Calculated properties

NiAu, (001) film, about 14 Å thick, with Ag for the outermost Au / optB86b-vdW / density of states N(E) averaged over approximately E_F ± 0.2 eV 1.007 states/eV per atom / spin polarisation in the vicinity of the Fermi level -54.53 % / maximum spin magnetic moment on a single atom 0.434 μB
HfAg, (001) film, roughly 13 Å in thickness, outermost Hf sites occupied by Ti / PBEsol+SOC / density of states N(E) averaged over approximately E_F ± 0.2 eV 0.737 states/eV per atom / maximum spin magnetic moment on a single atom 0.985 μB / maximum absolute m_orb over all atomic sites 0.018 μB